DFT results

compound; symmetry; case; functional; remark; result
Si(100)-(2×1):H,OH with one of each on every dimer and all OH along the same edge of the row; -; "C atom (in C5H8O2; bonded to 3 H and C; one of 2 alike) of reacted acetylacetone (enol) (inserted into a surface Si-Si bond), coverage 0.85 per nm²"; r2SCAN ΔSCF on r2SCAN+rVV10 geometries; "not checked against measurements; the surface is metastable, as it has a lower form; other products may be lower"; "C 1s binding energy shift referenced to gas-phase 2,4-pentanedione (C bonded to 3 H and C), mean over 2 such atoms -2.02 eV; initial-state part of the C 1s shift (relative to C bonded to 3 H and C in gaseous Hacac, a mean over 2 such atoms) -0.18 eV; final-state (screening) part of the C 1s shift (relative to C bonded to 3 H and C in gaseous Hacac, a mean over 2 such atoms) -1.84 eV"
OH-terminated α-cristobalite SiO2(101) with 4.9 single Si-OH groups per nm²; -; "band of the O-H stretch of hydrogen-bonded OH bonded to Si (the lower in wavenumber of 2 such; one mode per cell) at the reacting site after the step O-Ru(EtCp)* + N2H4 → O-Ru(NHNH2)* + EtCpH (earlier: Ru(EtCp)(dmpd) binds at O-H and loses dmpd as Hdmpd; dmpd = 2,4-dimethylpentadienyl), 1.6 nm² cell"; r2SCAN+rVV10; "not checked against measurements; the product may have lower forms"; IIR per cell (E ⊥ surface) 550 km/mol
reaction Ru(chd)* → Ru(cyclo[CH2CHCHCHCHCH])* + H* on Ru(10-15) precovered with 13.3 O per nm²; -; 1.35 nm² cell, chd: 1,3-cyclohexadiene; optB88-vdW//rev-vdW-DF2; "the same calculation in rev-vdW-DF2 missed its lab check on clean surfaces' barriers; the layer rearranges into a higher form than its reference, and a lower one may exist; the barrier may be too high, as the path starts above the reactants' lowest state; the search may have missed a lower arrangement of the layer; the barrier may be too low, as DFT didn't follow the whole path"; "activation barrier relative to the adsorbed reactant 0.91 eV; reverse activation energy relative to the separately adsorbed products 0.14 eV"
amorphous oxide of In and Zn in the atomic ratio 1:1; -; Zn atom (bonded to 4 O at 1.89 to 1.98 Å), defect-free, quenched sample 7; r²SCAN; "such values missed their lab check; a learned potential made the glass; the sign means little, as η is near 1"; "zinc-67 quadrupolar coupling C_Q -13.1 MHz; asymmetry parameter η of the electric field gradient tensor 0.93"
InAlP2; P-4m2, No. 115; point defect K_{Al}; DD-RSH-CAM; -; "(−1/−2) charge transition level above the VBM 1.16 eV; (−1/−2) charge transition level below the CBM 1.21 eV"
monoclinic As2Se3; -; point defect Ba_{As}, on the 4e site with 3 Se neighbours at a mean 2.42 Å; r2SCAN+rVV10; -; "barium Bader net charge at a total defect charge of +1 1.46 e; barium Bader net charge at a total defect charge of -1 1.40 e"
Al(CH3CH(CH2)CH3)2Cp adsorbed on the Al/Ru-terminated RuAl(110) surface; -; -; rev-vdW-DF2; an adsorbate's ring lies on the surface, and has nearly left its metal; "ZPE change on adsorption -0.13 eV; adsorbate-induced work function change, one adsorbate per 1.77 nm² -0.71 eV; wavenumber of the stiffest harmonic adsorbate mode 3081 cm⁻¹"
H interstitial in amorphous In-Ge-O (In:Ge = 5:1); -; -; HISS; "a learned potential made the glass; the activation energy is too high, to judge by measurements on In-Ga-Zn oxides"; standard deviation among samples of the long-range migration barrier measured from the deepest site, charge +1 0.16 eV
C2/m β-Ga2O3 with 4.17% Se-for-Ga substitution (1.6×10²¹ dopants per cm³); -; periodic array of neutral dopants, site beside 4 O, at the undoped r2SCAN lattice, site symmetry m, no spin-orbit coupling; TASK on r2SCAN geometries; "not checked against measurements; another form is close in energy, and other methods may prefer it"; "total moment μ_tot per dopant 1 μB; local spin moment m_Se 0.47 μB; magnetic moment on the atoms neighboring Se 0.30 μB"
reaction Mo(CO)6* → Mo(CO)5* + CO* on Si-terminated tetragonal MoSi2(112) precovered with 6.1 Cl per nm²; -; 1.65 nm² cell; rev-vdW-DF2; "this method missed its lab check on clean surfaces' barriers; the surface itself rearranges; the search may have missed a lower arrangement of the layer; may include a further rebuilding of the surface; it binds differently on the clean surface"; TS energy shift, covered minus clean surface, gas-referenced 0.93 eV
bcc Ta; -; (V_{Ta}–Zr_{Ta}) defect complex, in the lowest form on its migration path; r²SCAN; the same calculation in PBEsol missed its lab check; relaxation volume ΔV_rel -4.4 Å^3
NbAl3; I4/mmm; N migration by the interstitial mechanism; RPBE on rescaled r2SCAN geometries; not checked against measurements; "migration energy Em within the (001) plane excluding ZPE 1.17 eV; Em in the (001) plane (incl. r2SCAN ZPE) 1.16 eV"
GaEt3 adsorbed on bare rutile SnO2(110); -; coverage 0.78 per nm², reacted: split into GaC4H10 (on O) and C2H5 (on O), 1 Ga-C bond opened; rev-vdW-DF2//r2SCAN+rVV10; "not checked against measurements; electrons probably enter the slab's conduction band, so it's sensitive to the cell and method; depends on the slab's thickness; other products may be lower"; E_ads for reactive adsorption from the gas phase (negative if exothermic) -3.79 eV
the reaction cyclo[CCHCH(O)CHCH]* → CHCCHCHCHO* on Pt(111); -; -; optB88-vdW//rev-vdW-DF2; not checked against measurements; reaction energy for separately adsorbed reactants and products -0.55 eV
a CuInP2S6-type monolayer of CuSbP2Se6; -; uniform polarization reversal at fixed lattice, starting with the dipole pointing up, s is the path length over all atoms; r2SCAN+rVV10; not checked against measurements; "energy relative to the starting structure at path length s = 0.28 Å 18.4 meV per 10-atom cell; energy relative to the starting structure at path length s = 0.63 Å 52.0 meV per 10-atom cell; energy relative to the starting structure at path length s = 1.06 Å 57.8 meV per 10-atom cell; energy relative to the starting structure at path length s = 1.36 Å 65.5 meV per 10-atom cell; energy relative to the starting structure at path length s = 1.83 Å 39.5 meV per 10-atom cell; energy relative to the starting structure at path length s = 2.21 Å 8.3 meV per 10-atom cell"
bare Al(111) surface; -; ordered monolayer of the phosphonic acid C11H25O3P (R-PO(OH)2 → RPO3H* + ½ H2, R = undecyl), 3.63 molecules per nm², 1 per cell; optB88-vdW on rev-vdW-DF2 geometries; "not checked against measurements; a thicker slab binds a little more weakly"; ΔE_rxn per molecule (vs uncoated surface + gas, negative if favourable) -3.87 eV
α-Al2O3; R-3c; Hf on Al's site next to Zn on Al's site, charge +1, spin 1/2, about C1 symmetry, nucleus: Zn with 6 O at 1.91 to 2.19 Å, part of the defect, 1.95 Å from the atom with the most spin; HSE; HSE06, which gave the structure, may spread the hole too far; "zinc-67 nuclear quadrupole coupling constant (NQCC) 35.5 MHz; ηQ 0.42; atomic spin population (Voronoi partitioning) 0.105 electrons; site-projected net spin of s character (PAW sphere) -0.016 electrons; integrated p spin density inside the atomic PAW sphere -0.005 electrons; d-projected spin magnetization within the atom's PAW sphere 0.131 electrons"
clean rutile GeO2(110) slab; -; ordered monolayer of the thiol C6H6S (R-SH → RS* + H*, R = phenyl, H* on a surface anion); r2SCAN+rVV10 on rev-vdW-DF2 geometries; "this kind of calculation missed its lab check; sensitive to the slab's thickness; at one density or more, not every molecule is bonded to the surface; at one density or more, protons moved, so the layer isn't quite the equation's product"; surface coverage that minimizes the energy per molecule (out of 2.8, 3.74 and 4.2) 2.80 molecules/nm²
BN; F-43m, No. 216; (V_{N}–S_{N}) defect complex, charge +1, spin 1/2, about Cs symmetry, nucleus: S with 4 B at 1.79 to 1.87 Å, part of the defect, 2.95 Å from the atom with the most spin; HSE; "a lower, rearranged state exists; the isotropic part lacks core polarization"; "isotropic ³³S hyperfine constant 8.88 MHz; dipolar part T of the ³³S hyperfine tensor (A∥ = A_iso + 2T) 2.10 MHz"
bare Cu2O(111); -; "C atom (in CH3O3S; bonded to 3 H and S) of reacted MeSO3H (split into CH3O3S (on Cu) and H (on O)), coverage 0.81 per nm²"; PBEsol ΔSCF on r2SCAN+rVV10 geometries; "its lab check passed, but had no case like this; another termination may be more stable; the surface is metastable, as it has a lower form; includes a rearrangement of the slab; other products may be lower; less sure, as electrons probably drifted into a level that the hole pulls down"; C 1s core ionization energy (relative to the vacuum level of the surface with no adsorbate, calibrated using one experimental peak) 290.88 eV
amorphous oxide of Ga and Zn in the atomic ratio 5:1; -; "O atom (neighbours Ga at 1.85 Å (which has 4 O), Ga at 1.92 Å (4 O), Ga at 1.97 Å (4 O); 1.42 Å from the defect) at an O vacancy (charge +2; the missing O was bonded to 3 Ga; nearest metals Ga at 2.0 Å, Ga at 2.2 Å, Ga at 2.2 Å, Ga at 3.1 Å and Ga at 3.6 Å), 1 eV broadening, energy scale calibrated to ZnO's measured peak"; LAK with a full core hole on r2SCAN geometries; "not checked against measurements; a learned potential made the glass"; "cross section at the 1st of 3 maxima in the O K-edge NEXAFS spectrum 1.13 Mb; O K-edge XANES peak height (absolute cross section, 2nd of 3 peaks) 0.65 Mb; O K-edge absorption cross section at the 3rd of 3 peaks 0.52 Mb"
an extra C atom in amorphous Ta36Si14N50; -; mean over cells, without zero-point energy; RPBE on rescaled r2SCAN geometries; "not checked against measurements; a cell of the glass isn't fully settled; a most stable site has a host atom moved to another place, and a lower one may have been missed; a learned potential made the glass"; ΔE_sol per atom at the most stable site, referenced to diamond -0.09 eV
β-Si3N4(0001) termination carrying 6.0 OH + 6.0 NH per nm²; -; "N atom (in C11H24N3Zr; bonded to 2 C and Zr; N-C 1.45 Å, N-Zr 2.11 Å) of reacted ZrCp(NMe2)3 (turned into C11H24N3Zr (with H from the slab, on O)), coverage 0.67 per nm²"; HSE06 ΔSCF on r2SCAN+rVV10 geometries; "its lab check passed, but had no case like this; the surface is metastable, as it has a lower form; other products may be lower"; "N 1s core ionization energy (relative to the vacuum level of the surface with no adsorbate, calibrated using one experimental peak) 402.61 eV; N 1s chemical shift referenced to the substrate's own N 1s line -0.29 eV"
W(CH3)(CH) on W(110); -; -; RPBE//rev-vdW-DF2; the same calculation in rev-vdW-DF2 missed its lab check; formation energy relative to W(s), CH4(g) and H2(g) 1.90 eV